Within transition-state theory on HSE06-D3(BJ)//r2SCAN+rVV10 with a ωB97M-V cluster correction, the etch step (*O)3ZrF + HF(g) → (*O)2ZrF2···*OH (HF adding across the Zr-O back bond; Zr in place of the reacting Si atom) on α-cristobalite SiO2(101) with 4.9 single silanols per nm² (1.63 nm² cell) (remark: r2SCAN+rVV10 missed its lab check on barriers; a lower adsorbed state, with the proton already passed, may exist; a lower path may exist) is found to have a log10(k/s⁻¹) for barrier crossing from the adsorbed state at 25 °C of 5.2, a log10(k/s⁻¹) for barrier crossing from the adsorbed state at 250 °C of 8.6 and a log10(k/s⁻¹) for barrier crossing from the adsorbed state at 600 °C of 10.4.
The reaction Si2H6(g) → SiH3* + SiH3* (dissociative adsorption) at the two atoms of one dimer (bare Si and bare Si) on otherwise H-covered Si(001)-2×1 (2.36 nm² cell) was studied in transition-state theory on HSE06-D3(BJ)//r2SCAN+rVV10 (remark: r2SCAN+rVV10 missed its lab check on barriers), where its log10(k/s⁻¹) from the adsorbed state at 800 °C equals 10.4 and its log10(k/s⁻¹) from the adsorbed state at 1000 °C equals 10.8.
Within transition-state theory on r2SCAN+rVV10, the reaction N-H* + SiH(NMe2)3 → N-SiH(NMe2)2* + HNMe2 (first ligand exchange) on β-Si3N4(0001) with mixed NH2 (6.0 per nm²) and NH (6.0 per nm²) termination (surface supercell of 1.50 nm²) (remark: this method missed its lab check on barriers) is found to have a log10(k/s⁻¹) from the adsorbed state at 100 °C of -6.1, a log10(k/s⁻¹) from the adsorbed state at 200 °C of -2.2, a log10(k/s⁻¹) from the adsorbed state at 300 °C of 0.4 and a log10(k/s⁻¹) from the adsorbed state at 400 °C of 2.2.
Within transition-state theory on ωB97M-V//r2SCAN+rVV10 with a CCSD(T) cluster correction, the reaction P(SiH3)3(g) + Cl* → P(SiH3)2* + SiH3Cl(g) (exchange with a surface group; the two bonds swap partners) at a surface Ge atom next to Si on (2×1) phase of Cl-covered Si(001) (surface supercell of 2.36 nm²) (remark: not checked against measurements) is found to have a log10(k/s⁻¹) from the adsorbed state at 800 °C of 5.2 and a log10(k/s⁻¹) from the adsorbed state at 1000 °C of 5.9.
The etch step (*C)3Si(OH) + HF(g) + HF(g) → (*C)2SiF(OH) + *CH + HF(g) (HF breaking the Si-C back bond, with a second HF as the proton's relay) on 4H-SiC(0001) with a monolayer of OH (one on each top-layer Si) (in-plane cell area of 0.98 nm²) was studied in transition-state theory on HSE06-D3(BJ)//r2SCAN+rVV10 with a ωB97M-V cluster correction (remark: r2SCAN+rVV10 missed its lab check on barriers; on the hexagonally stacked one of this polytype's two terraces), where its log10(k/s⁻¹) for barrier crossing from the adsorbed state at 25 °C equals -47.6, its log10(k/s⁻¹) for barrier crossing from the adsorbed state at 250 °C equals -21.8 and its log10(k/s⁻¹) for barrier crossing from the adsorbed state at 600 °C equals -8.1.
The reaction In (adatom) + Ga (top layer) → In (top layer) + Ga (adatom) (an adatom's exchange into the top layer) on clean GaN (11-20) facet (surface supercell of 1.14 nm²) was studied in transition-state theory on r2SCAN+rVV10 (remark: not checked against measurements; its electronic state is in doubt), where its lg(k/s⁻¹) at 700 °C equals 1.5, its lg(k/s⁻¹) at 900 °C equals 3.5 and its lg(k/s⁻¹) at 1100 °C equals 4.8.
Within transition-state theory on r2SCAN+rVV10, the reaction Cl* + SiMe3* → SiMe3Cl (ligand's removal by a reducing agent's fragment; following SiMe3Cl → SiMe3* + Cl*; the grafted Si is bonded to three Ru of the surface) on Ru(0001) surface, no adsorbates or surface termination groups (surface supercell of 1.01 nm²) (remark: not checked against measurements; a higher saddle may lie on the way; a lower path may exist; the products lie above the transition state) is found to have a lg(k/s⁻¹) at 100 °C of -14.2, a lg(k/s⁻¹) at 200 °C of -8.1, a lg(k/s⁻¹) at 300 °C of -4.1 and a lg(k/s⁻¹) at 400 °C of -1.3.
Within transition-state theory on HSE06-D3(BJ)//r2SCAN+rVV10 with a ωB97M-V cluster correction, the etch step (*Ge)GeCl3 + *Ge-Cl → *Ge-*Ge + GeCl4(g), where the two that stay were already bonded before the step (GeCl4 leaving, with a neighbour's Cl; once the site has reacted with 2 HCl) on Ge(100)-(2×1) slab fully Cl-capped at the dimers, one Cl per dimer atom (cell area 1.28 nm²) (remark: r2SCAN+rVV10 missed its lab check on barriers; includes the strain of a crowded layer) is found to have a log10[k(25 °C)/s⁻¹] for crossing the barrier of -14.7, a log10[k(250 °C)/s⁻¹] for crossing the barrier of -2.6 and a log10[k(600 °C)/s⁻¹] for crossing the barrier of 3.9.
The reaction SiH2Cl2(g) → SiHCl2* + H* (dissociative adsorption) at the two atoms of one dimer (bare Si and bare Si) on clean Si(001)-2×1, with one As atom in the nearest like top site that isn't bonded to the site (2.36 nm² cell) was studied in transition-state theory on r2SCAN+rVV10 (remark: this method missed its lab check on barriers), where its log10(k/s⁻¹) from the adsorbed state at 800 °C equals 11.3 and its log10(k/s⁻¹) from the adsorbed state at 1000 °C equals 11.4.
Within transition-state theory on rev-vdW-DF2//r2SCAN+rVV10, the reaction O-H* + O-Hf(C5H5)(NMe2)2* → (O)2Hf(C5H5)(NMe2)* + HNMe2 (later ligand exchange; following O-H* + HfCp(NMe2)3 → O-Hf(C5H5)(NMe2)2* + HNMe2; the grafted Hf is bonded to two O of the surface) on hydroxylated monoclinic ZrO2(-111) with 4.5 bridging OH/nm² (surface supercell of 1.33 nm²) (remark: r2SCAN+rVV10 missed its lab check on barriers) is found to have a lg(k/s⁻¹) at 100 °C of 8.3, a lg(k/s⁻¹) at 200 °C of 9.1, a lg(k/s⁻¹) at 300 °C of 9.6 and a lg(k/s⁻¹) at 400 °C of 10.0.
Within transition-state theory on ωB97M-V//r2SCAN+rVV10, the reaction O-H* + Ti(OiPr)4 → O-Ti(OiPr)3* + iPrOH (first ligand exchange) on hydroxylated monoclinic HfO2(001) with 7.6 bridging OH/nm² (surface supercell of 1.06 nm²) (remark: r2SCAN+rVV10 missed its lab check on barriers; a lower path may exist; crowded by its periodic images) is found to have a log10(k/s⁻¹) from the adsorbed state at 100 °C of 8.2, a log10(k/s⁻¹) from the adsorbed state at 200 °C of 9.2, a log10(k/s⁻¹) from the adsorbed state at 300 °C of 9.8 and a log10(k/s⁻¹) from the adsorbed state at 400 °C of 10.3.
The reaction SiMe3* → SiMe2* + Me* (further dissociation; following SiMe3(NMe2) → SiMe3* + NMe2*; the grafted Si is bonded to three Mo of the surface) on Mo(110) surface, no adsorbates or surface termination groups (surface supercell of 1.12 nm²) was studied in transition-state theory on RPBE//r2SCAN+rVV10 (remark: not checked against measurements), where its lg(k/s⁻¹) at 100 °C equals 5.0, its lg(k/s⁻¹) at 200 °C equals 6.6, its lg(k/s⁻¹) at 300 °C equals 7.7 and its lg(k/s⁻¹) at 400 °C equals 8.4.
Within transition-state theory on r2SCAN+rVV10, the reaction OH* → O* + H* (decomposition of an adsorbed fragment; the group's H moves to a surface N atom that is three or more bonds from its site, and its O atom bonds to a surface Ga atom that is two bonds from its site) at two bonded surface atoms (Ga-OH and N-H) on otherwise clean GaN(10-10) (1.32 nm² cell) (remark: this method missed its lab check on barriers) is found to have a lg(k/s⁻¹) at 700 °C of 4.7, a lg(k/s⁻¹) at 900 °C of 6.0 and a lg(k/s⁻¹) at 1100 °C of 6.9.
The reaction O-H* + MoO2Cl2 → O-MoO2Cl* + HCl (first ligand exchange) on hydroxylated bixbyite In2O3(111), with 3.4 bridging OH per nm² (1.78 nm² cell) was studied in transition-state theory on rev-vdW-DF2//r2SCAN+rVV10 (remark: r2SCAN+rVV10 missed its lab check on barriers; a more strongly bound state lies off this path; the products lie above the transition state), where its log10(k/s⁻¹) from the adsorbed state at 100 °C equals 5.7, its log10(k/s⁻¹) from the adsorbed state at 200 °C equals 7.3, its log10(k/s⁻¹) from the adsorbed state at 300 °C equals 8.3 and its log10(k/s⁻¹) from the adsorbed state at 400 °C equals 8.9.
The reaction O-ZnEt* + H2O → O-Zn(OH)* + C2H6 (co-reactant's ligand exchange; following O-H* + ZnEt2 → O-ZnEt* + C2H6; the grafted Zn is bonded to two O of the surface) on amorphous InGaZnO4 surface bearing 6.9 OH groups per nm² (surface supercell of 1.16 nm²) was studied in transition-state theory on HSE06-D3(BJ)//r2SCAN+rVV10 (remark: r2SCAN+rVV10 missed its lab check on barriers; one patch of a glass that a learned potential made; the barrier may be largely the molecule's release from another site), where its log10(k/s⁻¹) from the adsorbed state at 300 °C equals 0.0 and its log10(k/s⁻¹) from the adsorbed state at 400 °C equals 1.8.
Within transition-state theory on r2SCAN+rVV10, the etch step *AlF3 + *O + HF(g) + HF(g) → *AlF3-F + *O-H + HF(g) (HF splitting its H-F bond over AlF3 and O, with a second HF as the proton's relay) on fluorinated α-Al2O3(0001), with 15.3 bridging F per nm² (1.37 nm² cell) (remark: not checked against measurements; a lower path may exist; a surface atom is also pulled from its site) is found to have a log10(k/s⁻¹) from the adsorbed state at 25 °C of -47.6, a log10(k/s⁻¹) from the adsorbed state at 250 °C of -22.8 and a log10(k/s⁻¹) from the adsorbed state at 600 °C of -9.8.
The reaction HfCl4 → HfCl3* + Cl* (dissociative adsorption) on Co(0001) surface, no adsorbates or surface termination groups (surface supercell of 0.84 nm²) was studied in transition-state theory on rev-vdW-DF2//r2SCAN+rVV10 (remark: r2SCAN+rVV10 missed its lab check on barriers), where its log10(k/s⁻¹) from the adsorbed state at 100 °C equals 10.7, its log10(k/s⁻¹) from the adsorbed state at 200 °C equals 11.0, its log10(k/s⁻¹) from the adsorbed state at 300 °C equals 11.2 and its log10(k/s⁻¹) from the adsorbed state at 400 °C equals 11.4.
The reaction GeH4(g) → GeH3* + H* (dissociative adsorption) at the two atoms of one dimer (bare Si and bare Si) on clean Si(001)-(2×1) with one subsurface Sn atom just below the reaction site (surface supercell of 2.36 nm²) was studied in transition-state theory on rev-vdW-DF2//r2SCAN+rVV10 (remark: r2SCAN+rVV10 missed its lab check on barriers), where its log10(k/s⁻¹) from the adsorbed state at 800 °C equals 10.7 and its log10(k/s⁻¹) from the adsorbed state at 1000 °C equals 11.0.
The reaction O-H* + Ti(OiPr)4 → O-Ti(OiPr)3* + iPrOH (first ligand exchange) on hydroxylated TiO2 (anatase) (001), 4.7 terminal OH/nm^2 (surface supercell of 1.28 nm²) was studied in transition-state theory on rev-vdW-DF2//r2SCAN+rVV10 (remark: r2SCAN+rVV10 missed its lab check on barriers; a barrierless path may exist; a lower path may exist; the products lie above the transition state), where its log10(k/s⁻¹) from the adsorbed state at 100 °C equals 10.5, its log10(k/s⁻¹) from the adsorbed state at 200 °C equals 10.9, its log10(k/s⁻¹) from the adsorbed state at 300 °C equals 11.2 and its log10(k/s⁻¹) from the adsorbed state at 400 °C equals 11.4.